Computed values

HSE06 on r²SCAN geometries predicts that an O atom (bonded to 2 In and 2 Zn at 2.01 to 2.23 Å) (the higher in coupling of 2 such) in amorphous In-Ga-Zn oxide (In:Ga:Zn = 2:1:3) (defect-free, quenched sample 2) (remark: such values missed their lab check; a learned potential made the glass) has a quadrupole coupling C_Q of ¹⁷O of 3.60 MHz. rev-vdW-DF2 gives dissociation of adsorbed Rh(cyclo[CH₂CHCHCHCHCH]) into Rh* and cyclo[CH₂CHCHCHCHCH]* on Rh(211) (remark: this method missed its lab check) an activation barrier from the adsorbed reactant of 0.62 eV.